Calculated properties

CHOH on Rh(211) in the presence of preadsorbed acac (1.7 ligands/nm²), 1.78 nm² cell, acac: acetylacetonate by rev-vdW-DF2 -> net atoms-in-molecules (AIM) charge of the adsorbate -0.11 e, adsorption-induced work function change 0.02 eV, upper end of the adsorbate's harmonic vibrational spectrum 3188 1/cm
amorphous In-Ga-Zn oxide (In:Ga:Zn = 1:4:1), O atom (neighbours Ga at 1.81 Å (which has 4 O), Ga at 1.92 Å (5 O), In at 2.15 Å (6 O)), defect-free, quenched sample 6, 1 eV broadening, energy scale calibrated to ZnO's measured peak by r²SCAN with a full core hole (remark: not checked against measurements; a learned potential made the glass) -> O K-edge XAS peak cross-section (1st of 3 peaks) 1.26 Mb, X-ray absorption cross-section σ at the 2nd of 3 O K-edge peaks 0.62 Mb, O K-edge XANES peak cross-section (peak 3 of 3) 0.54 Mb
ferroelectric orthorhombic HfO$_2$, Zr$_{\mathrm{Hf}}$ center, charge -1, spin 1/2, about C1 symmetry, nucleus: Zr with 7 O at 2.10 to 2.29 Å, part of the defect and with the most spin by HSE06 hybrid DFT (remark: hardly checked against measurements for such a metal; much of the isotropic part may be the PAW potential's error; the isotropic part is numerically unsure by about 3 MHz; the electron may be partly the host's own; the orbital term is left out, and may be large; the isotropic part lacks core polarization) -> ⁹¹Zr isotropic hyperfine coupling constant 77.6 MHz
gaseous Ir(SiH3), name: (silyl)iridium by binary-encounter-Bethe (BEB) theory on G0W0 levels//ωB97X-D3(BJ) (remark: not checked against measurements) -> Maxwellian-averaged ionization rate coefficient at an electron temperature of 2 eV 7.9e-16 m³/s, Maxwellian-averaged ionization rate coefficient at an electron temperature of 3 eV 5.2e-15 m³/s, Maxwellian-averaged ionization rate coefficient at an electron temperature of 5 eV 2.7e-14 m³/s, Maxwellian-averaged ionization rate coefficient at an electron temperature of 10 eV 1.2e-13 m³/s
rhombohedral Al$_2$O$_3$ in R-3c, brittle cleavage on a (01-12) plane containing an interstitial hydrogen layer, corundum structure, 4.1 H/nm² (1 per primitive surface cell), charge-neutral cell, cleaved between atomic planes spaced 1.35 Å apart, both surfaces O-terminated by r2SCAN meta-GGA -> normal traction T$_n$ at rigid opening δ = 0.25 Å 33.4 GPa, normal traction T$_n$ at rigid opening δ = 0.39 Å 36.8 GPa, normal traction T$_n$ at rigid opening δ = 0.45 Å 36.5 GPa, normal traction T$_n$ at rigid opening δ = 0.65 Å 32.1 GPa, normal traction T$_n$ at rigid opening δ = 0.9 Å 23.9 GPa, normal traction T$_n$ at rigid opening δ = 1.4 Å 11.3 GPa
adsorbate-free Ru(0001), band of the umbrella of CH3 bonded to C (mixed with the antisymmetric deformation of CH3 bonded to C; 5 modes per cell) at the reacting site after the step Cu(acac)2 → Cu(acac)* + acac*, supercell cross-section 1.0 nm² by r²SCAN+rVV10 (remark: such values missed their lab check in r2SCAN+rVV10; the product may have lower forms) -> lower end of the band's harmonic frequency range 1353 1/cm, harmonic frequency ω of the band's highest-frequency mode 1391 1/cm
bare Cu2O(111), surface O atom (bonded to Cu, and to C and Zn of the adsorbate; 1.1 Å above the adsorbate-free surface's top heavy atom) beside reacted ZnEt2 (split into C2H5Zn (on Cu and O) and C2H5O (with O from the slab, with no bond to the surface)), coverage 0.81 per nm² by PBEsol ΔSCF on r²SCAN+rVV10 geometries (remark: its lab check passed, but had no case like this; another termination may be more stable; the surface is metastable, as it has a lower form; includes a rearrangement of the slab; other products may be lower) -> O 1s binding energy (referenced to the vacuum level of the adsorbate-free surface, calibrated to one measured line) 536.79 eV, O 1s core-level shift with respect to the substrate line 0.78 eV
cubic ordered Ga$_{0.75}$Al$_{0.25}$P in P-43m, B$_{\mathrm{P}}$ center, alloy with an ordered atomic arrangement by HSE06 hybrid DFT -> most positive stable charge 0.00 e, lowest stable charge state -2 e
wurtzite AlN in P63mc, Ge on Al's site next to O on N's site, charge -1, spin 1/2, about C1 symmetry, nucleus: Al with 1 O at 1.84 Å and 3 N at 1.90 to 1.96 Å, 2.77 Å from the atom with the most spin by HSE06 hybrid DFT (remark: this charge is never the stable one; the sign means little, as η is near 1) -> e²qQ/h of ²⁷Al -3.44 MHz, EFG asymmetry parameter η 0.94
Ga-doped wurtzite CdS (P6₃mc) with Ga on 1.39% of the Cd sites (2.8×10²⁰ cm⁻³), periodically repeated neutral impurity, at the pure host's r2SCAN+rVV10 lattice constants, SOC not included by r2SCAN meta-GGA (remark: the same calculation in HSE06 missed its lab check) -> m*$_{opt}$ ∥ c (undoped host, rigid bands, same n) 0.287 m₀, optical mass tensor component normal to c for undoped host bands rigidly filled to the same electron density 0.314 m₀
Ti2AlN in P63/mmc, cleavage on the (0001) plane, MAX-phase structure, cut between atomic planes 2.24 Å apart, with Ti outermost on one side and Al on the other by r2SCAN meta-GGA (remark: r2SCAN probably overstates the clean faces' magnetism) -> normal traction T$_n$ at rigid opening δ = 1.05 Å 25.8 GPa, normal traction T$_n$ at rigid opening δ = 1.4 Å 19.9 GPa, normal traction T$_n$ at rigid opening δ = 1.9 Å 11.5 GPa, normal traction T$_n$ at rigid opening δ = 2.6 Å 3.33 GPa, normal traction T$_n$ at rigid opening δ = 3.6 Å 0.71 GPa
Si(100)-(2×1) with every dimer capped by one OH and one H, the OH groups aligned on one side of the row, F atom (in a molecule with no bond to the surface; bonded to H; accepting an H bond from O, donating an H bond to O) of intact adsorbed HF, adsorbate coverage of 0.85 per nm² by r²SCAN ΔSCF on r²SCAN+rVV10 geometries (remark: the surface is metastable, as it has a lower form) -> F 1s binding energy (referenced to the vacuum level of the adsorbate-free surface, calibrated to one measured line) 690.91 eV
gas-phase protolysis Pt(CH3)3Cp + N2H4 → Pt(NH2NH)(CH3)2Cp + CH4 by PW6B95-D3(BJ)//ωB97X-D3(BJ) (remark: the same calculation in ωB97M-V missed its lab check on transition metals' reaction enthalpies) -> heat of reaction ΔH at 298 K -3.7 kJ mol⁻¹
amorphous In-Ga oxide (In:Ga = 3:1), O atom (bonded to 3 In and 1 Ga at 1.99 to 2.20 Å), defect-free, quenched sample 8 by HSE06 on r²SCAN geometries (remark: such values missed their lab check; a learned potential made the glass) -> ¹⁷O quadrupole coupling constant (C_Q) 2.86 MHz
hydroxylated β-Ga$_2$O$_3$(010) surface (5.8 terminal OH nm⁻², 5.8 bridging OH nm⁻²), reaction O-H* + ZnCl2 → O-ZnCl* + HCl (first ligand exchange), periodic surface cell, 1.37 nm² by ωB97M-V//r²SCAN+rVV10 (remark: not checked against measurements) -> adsorption energy prior to reaction, negative for binding -1.92 eV, reaction energy for the lowest-energy site found, between separated reactants and separated products -0.97 eV
acid hydrolysis of the Si–Ge bond in the SiGe cluster model SiH(GeH$_3$)(OH)-GeH$_3$ by aqueous H$_3$O⁺, microsolvated by 3 additional H2O, c(etchant) = 1 mol/L, direct path without an adduct by ωB97M-V/SMD//B3LYP-D4 (remark: this method missed its lab check; in ωB97M-V/SMD it lies below a neighboring minimum, so is no barrier from that side; probably too high, as the hydronium must stay beside the bond) -> ΔG(separated reactants → TS2) at 25 °C with 2 H transfers in TS2 113.0 kJ mol⁻¹